Crystal & Symmetry & Theory & Enthalpy of formation [eV atom⁻¹] \\
\hline
BaRhIrSn2 & I-4m2 & PET-OMat-S (machine-learned potential) & -0.49 \\
Ca$_{2}$Pd$_{2}$In$_{3}$ & C2/m, No. 12 & r²SCAN+D3(BJ)-ATM & -0.71 \\